When a two-dimensional structure of 1T-SnS₂ (3 layers) is calculated with PET-MAD-S 1.6+D3(BJ) (machine-learned potential), the cleavage energy is 0.31 J/m^2.

When a sheet of δ-GaSe (space group P63mc) (3 layers) is calculated with PBEsol+D3(BJ), the cleavage energy is 0.48 J/m^2.

We ran PBE+D3(BJ) on a two-dimensional structure of Sb₄SeSTe₄ (space group Pm) (2 layers) and found that its cleavage energy is 0.42 J/m^2.

We ran PET-OMat-S+D3(BJ) (machine-learned potential) on a two-dimensional structure of BiSbS₃ (space group C2/m) (2 layers) and found that its cleavage energy is 0.33 J/m^2.